First-principles data

| Crystal | Theory | Remark | Forward activation barrier from the adsorbed reactant [eV] |
|---|---|---|---|
| reaction Hf(HN(CH3)2)(N(CH3)2)Cp(NH)* → Hf(N(CH3)2)Cp(NH)* + HN(CH3)2* on Hf/N-terminated HfN(100) | rev-vdW-DF2 | this method missed its lab check | 0.07 |